First-principles data

We ran PBEsol on LuNbO8Si2 (I-4m2, no. 119) and found that its unit cell dimension a is 6.592 angstrom and its cell length c is 5.926 angstrom.
When AuZnGa (P-62m) is calculated with r²SCAN, the unit cell dimension a is 7.219 angstrom, the cell length c is 3.338 angstrom, the ρ is 10.98 g/cm^3, the avg. NN distance r_NN is 2.635 angstrom and the minimum interatomic distance is 2.590 angstrom.
We ran r²SCAN on Ga substituting for Si (site 1 of 2) in HfSiC2 (P3m1) (1 in 8) and found that its unit cell dimension a is 3.338 angstrom, its cell length c is 10.97 angstrom, its average bond length at the dopant site (4 nearest neighbors) is 2.082 angstrom and its per-atom volume change ΔV/V_0 is 1.102 %.
We ran r²SCAN on substitutional N on the O site (site 5 of 5) in ordered BaZr0.5Hf0.25Ti0.25O3 (I4mm, no. 107) (N doping level: 8.33%) and found that its unit cell dimension a is 8.261 angstrom, its cell length c is 8.496 angstrom, its average bond length at the dopant site (2 nearest neighbors) is 2.163 angstrom and its per-atom volume change ΔV/V_0 is 1.823 %.
We ran r²SCAN on Bi substituting for Te (next to 2 Hg and 2 Zn) in Hg2ZnTe3 (Imm2) (6.67% Bi) and found that its unit cell dimension a is 4.534 angstrom, its unit-cell edge length b is 13.63 angstrom, its cell length c is 6.422 angstrom, its average bond length at the dopant site (4 nearest neighbors) is 2.744 angstrom and its per-atom volume change ΔV/V_0 is 0.164 %.
We ran PBEsol on a sheet of GeSb2Te4 and found that its unit cell dimension a is 4.190 angstrom and its separation of the outermost nuclei along the surface normal is 10.93 angstrom.
When P substituting for C in TiCrC2 (R-3m) (1 in 14) is calculated with PBE, the unit cell dimension a is 3.011 angstrom, the cell length c is 14.61 angstrom and the average bond length at the dopant site (6 nearest neighbors) is 2.351 angstrom.
When Sc2InGaO6 (R3) is calculated with PBEsol, the unit cell dimension a is 5.301 angstrom and the cell length c is 14.00 angstrom.
We ran PBE+D3(BJ) on MoS4Ta (Pm, no. 6) and found that its unit cell dimension a is 5.612 angstrom, its unit-cell edge length b is 3.234 angstrom, its cell length c is 6.170 angstrom, its ρ is 6.311 g/cm^3, its avg. NN distance r_NN is 2.420 angstrom and its β angle of the conventional unit cell is 107.8 °.
We ran PBE on substitutional Te on the As site (next to 1 Al and 3 Ga) in CuPt-ordered Ga0.5Al0.5As (1 of 14 replaced) and found that its unit cell dimension a is 4.102 angstrom, its cell length c is 20.12 angstrom, its average bond length at the dopant site (4 nearest neighbors) is 2.724 angstrom and its per-atom volume change ΔV/V_0 is 2.730 %.
We ran r²SCAN on substitutional W on the Ti site in ordered Zr0.5Ti0.5Si2 (F222, no. 22) (W doping level: 16.7%) and found that its unit cell dimension a is 4.942 angstrom, its unit-cell edge length b is 8.471 angstrom, its cell length c is 8.743 angstrom, its average bond length at the dopant site (10 nearest neighbors) is 2.748 angstrom and its per-atom volume change ΔV/V_0 is -0.680 %.
When substitutional In on the Si site in hexagonal yttrium disilicide (1 of 16 replaced) is calculated with PBEsol, the unit cell dimension a is 4.123 angstrom, the cell length c is 3.891 angstrom, the average bond length at the dopant site (3 nearest neighbors) is 2.524 angstrom and the per-atom volume change ΔV/V_0 is 2.440 %.